At the PET-OMat-S (machine-learned potential) level, the (0 1 0) facet of cobalt phosphosulphide (No. 31) (8.7 Å film) shows a surface formation energy of 1.27 J m⁻².

According to r2SCAN, the (1 1 0) facet of Cu1 Nb1 Ru1 (No. 107) (6.8 Å film) has a surface formation energy of 2.15 J m⁻².